* amorphous Si3N4 with 4.3 NH2 and 4.3 NH per nm², reaction N-H* + Ru(tmm)(CO)3 → N-Ru(CO)3(tmm·H)* (Ru(tmm)(CO)3 = tricarbonyl(trimethylenemethane)ruthenium) at a full inhibitor layer of acetic acid (bound by AcOH + NH2* → C2H3O2* + NH3; 4.3 per nm²), less one molecule per cell,, 1.16 nm² cell, gas at 10 Pa: transition-state theory on optB88-vdW//r2SCAN+rVV10 (remark: not checked against measurements; from a constrained structure, not a true saddle; its edge-sharing tetrahedra may be unusually reactive; one patch of a glass that a learned potential made; the product can fall back, so it assumes a further step that takes 1 s; the slab has a lower form; the true top may be higher; with estimated vibrations) log10(net TOF / s⁻¹) at 150 °C, without competing reactions -16.5, log10(net TOF / s⁻¹) at 250 °C, without competing reactions -15.9, log10(net TOF / s⁻¹) at 350 °C, without competing reactions -15.5
* a-Al2O3 with a surface OH coverage of 7.2 per nm², reaction [C2H3O2]* + Mo(cht)(CO)3 → [C2H3O2]Mo(cht)(CO)2* + CO (Mo(cht)(CO)3 = tricarbonyl(cycloheptatriene)molybdenum) at a full inhibitor layer of acetic acid (bound by AcOH + OH* → C2H3O2* + H2O; 5.4 per nm²), less one molecule per cell,, 1.11 nm² supercell, gas pressure 10 Pa: transition-state theory on ωB97M-V//r2SCAN+rVV10 (remark: not checked against measurements; from a constrained structure, not a true saddle; one patch of a glass that a learned potential made; the reference layer relaxed to a lower form; the slab has a lower form; with estimated vibrations) log10(net TOF / s⁻¹) at 150 °C, without competing reactions -12.4, log10(net TOF / s⁻¹) at 250 °C, without competing reactions -10.4, log10(net TOF / s⁻¹) at 350 °C, without competing reactions -9.1
* Si0.5Ge0.5(100)-(2×1):Cl (1 Cl per dimer atom), reaction Ge2H6 → GeH2(GeH3)* + H*, 1.22 nm² supercell, gas pressure 10 Pa: transition-state theory on r2SCAN+rVV10 (remark: this method missed its lab check on sticking probabilities; a lower, reacted state exists; one random arrangement of the alloy; the product can fall back, so it assumes a further step that takes 1 s; with estimated vibrations) log10(net TOF / s⁻¹) at 150 °C, without competing reactions -17.3, log10(net TOF / s⁻¹) at 250 °C, without competing reactions -15.0, log10(net TOF / s⁻¹) at 350 °C, without competing reactions -14.7, log10(net TOF / s⁻¹) at 450 °C, without competing reactions -14.4
* a-HfO2 with a surface OH coverage of 6.7 per nm², reaction O-H* + MoCl5 → O-MoCl4* + HCl at a full inhibitor layer of aniline (bound by aniline + OH* → C6H6N* + H2O; 4.2 per nm²), 1.19 nm² supercell, gas pressure 10 Pa: transition-state theory on r2SCAN+rVV10 (remark: not checked against measurements; one patch of a glass that a learned potential made; the adsorbed precursor is ionized, so this holds only at about one per cell; with estimated vibrations) log10(net TOF / s⁻¹) at 250 °C, without competing reactions -18.0, log10(net TOF / s⁻¹) at 400 °C, without competing reactions -14.5, log10(net TOF / s⁻¹) at 550 °C, without competing reactions -12.2
* SiOCH, modeled as methylated amorphous SiO2 with 2.8 Si-CH3 and 1.4 OH per nm², reaction O-H* + Ru(PhEt)(Et-chd) → O-Ru(PhEt)(Et-chd·H)* (Ru(PhEt)(Et-chd) = (1-ethyl-1,4-cyclohexadiene)(ethylbenzene)ruthenium) at a full inhibitor layer of (dimethylamino)trimethylsilane (bound by SiMe3(NMe2) + H* → SiC3H9* + C2H7N; 0.7 per nm²), 1.45 nm² supercell, gas pressure 10 Pa: transition-state theory on HSE06-D3(BJ)//r2SCAN+rVV10 (remark: not checked against measurements; a spectator ligand has slipped on or left its metal; crowded by its periodic images; one patch of a glass that a learned potential made; the product can fall back, so it assumes a further step that takes 1 s; the slab may have a lower form; with estimated vibrations) log10(net TOF / s⁻¹) at 150 °C, without competing reactions -19.8, log10(net TOF / s⁻¹) at 250 °C, without competing reactions -17.2, log10(net TOF / s⁻¹) at 350 °C, without competing reactions -16.9
* clean tungsten (110) surface, reaction AlEt3 → AlEt2* + Et* (AlEt3 = triethylaluminium) at a full inhibitor layer of aniline (bound by aniline → C6H6N* + ½ H2; 2.0 per nm²), less one molecule per cell,, 1.48 nm² supercell, gas pressure 10 Pa: transition-state theory on rev-vdW-DF2//r2SCAN+rVV10 (remark: not checked against measurements; an unconfirmed saddle; with estimated vibrations) log10(net TOF / s⁻¹) at 150 °C, without competing reactions 4.4, log10(net TOF / s⁻¹) at 250 °C, without competing reactions 4.3, log10(net TOF / s⁻¹) at 350 °C, without competing reactions 4.3
* clean ruthenium (0001) surface, reaction Hf(NMe2)4 → C8H23HfN4* + H* (by C-H scission; Hf(NMe2)4 = tetrakis(dimethylamido)hafnium) at a full inhibitor layer of butanethiol (bound by BuSH → C4H9S* + ½ H2; 5.7 per nm²), less one molecule per cell,, 1.57 nm² supercell, gas pressure 10 Pa: transition-state theory on r2SCAN+rVV10 (remark: not checked against measurements; a product has no bond to the surface, and might desorb; an unconfirmed saddle; assumes that the H is carried off; with estimated vibrations) log10(net TOF / s⁻¹) at 150 °C, without competing reactions -23.7, log10(net TOF / s⁻¹) at 250 °C, without competing reactions -20.5, log10(net TOF / s⁻¹) at 350 °C, without competing reactions -18.2
* model of the native oxide film on cobalt, wurtzite CoO(0001) with bridging OH at a surface density of 5.7 nm⁻², reaction HfCl4 → HfCl3* + Cl* at a full inhibitor layer of butanethiol (bound by BuSH + OH* → C4H9S* + H2O; 5.7 per nm²), 1.40 nm² supercell, gas pressure 10 Pa: transition-state theory on rev-vdW-DF2//r2SCAN+rVV10 (remark: not checked against measurements; a structure isn't fully relaxed; from a constrained structure, not a true saddle; the final products' energy is unknown; this method nearly closes the oxide's gap; with estimated vibrations) log10(net TOF / s⁻¹) at 150 °C, without competing reactions -37.3, log10(net TOF / s⁻¹) at 250 °C, without competing reactions -30.3, log10(net TOF / s⁻¹) at 350 °C, without competing reactions -25.6
* bare Cu(111), reaction RuCpEt(CO)2 → Ru(C5H5)(CO)2* + Et* (RuCpEt(CO)2 = dicarbonyl(cyclopentadienyl)(ethyl)ruthenium), 0.88 nm² cell, gas at 10 Pa: transition-state theory on optB88-vdW//r2SCAN+rVV10 (remark: r2SCAN+rVV10 missed its lab check on sticking probabilities; a lower path may exist; the saddle may be that of another motion; with estimated vibrations) log10(net TOF / s⁻¹) at 150 °C, without competing reactions -4.0, log10(net TOF / s⁻¹) at 250 °C, without competing reactions -3.7, log10(net TOF / s⁻¹) at 350 °C, without competing reactions -4.7, log10(net TOF / s⁻¹) at 450 °C, without competing reactions -5.9
* hydroxylated monoclinic ZrO2(-111), with 4.5 bridging OH per nm², reaction MoO2Br2 → MoO2Br* + Br*, 1.33 nm² cell, gas at 10 Pa: transition-state theory on HSE06-D3(BJ)//r2SCAN+rVV10 (remark: r2SCAN+rVV10 missed its lab check on sticking probabilities; an approximate top, which may be no true saddle; an unconfirmed saddle; includes a rearrangement of the surface; the adsorbed molecule has a nearly broken bond; the product can fall back, so it assumes a further step that takes 1 s; with estimated vibrations) log10(net TOF / s⁻¹) at 150 °C, without competing reactions -0.9, log10(net TOF / s⁻¹) at 250 °C, without competing reactions -0.8, log10(net TOF / s⁻¹) at 350 °C, without competing reactions -0.7, log10(net TOF / s⁻¹) at 450 °C, without competing reactions -0.7
* clean molybdenum (110) surface, reaction [C4H7O]* + Ru(EtCp)2 → EtCp* + [C4H7O]Ru(EtCp)* (Ru(EtCp)2 = bis(ethylcyclopentadienyl)ruthenium) at a full inhibitor layer of butanal (bound by butanal → C4H7O* + ½ H2; 5.9 per nm²), 1.54 nm² supercell, gas pressure 10 Pa: transition-state theory on optB88-vdW//r2SCAN+rVV10 (remark: not checked against measurements; from a constrained structure, not a true saddle; the final products' energy is unknown; with estimated vibrations) log10(net TOF / s⁻¹) at 150 °C, without competing reactions -91.6, log10(net TOF / s⁻¹) at 250 °C, without competing reactions -74.4, log10(net TOF / s⁻¹) at 350 °C, without competing reactions -62.6
* bare C54-TiSi2(001), reaction Ru(tmm)(CO)3 → Ru(tmm)(CO)2* + CO* (Ru(tmm)(CO)3 = tricarbonyl(trimethylenemethane)ruthenium) at a full inhibitor layer of acetic acid (bound by AcOH → C2H3O2* + H*; 3.2 per nm²), less one molecule per cell,, 1.57 nm² cell, gas at 10 Pa: transition-state theory on r2SCAN+rVV10 (remark: not checked against measurements; a spectator ligand has slipped on or left its metal; from a constrained structure, not a true saddle; the product can fall back, so it assumes a further step that takes 1 s; the slab has a lower form; with estimated vibrations) log10(net TOF / s⁻¹) at 150 °C, without competing reactions -10.9, log10(net TOF / s⁻¹) at 250 °C, without competing reactions -11.7, log10(net TOF / s⁻¹) at 350 °C, without competing reactions -12.3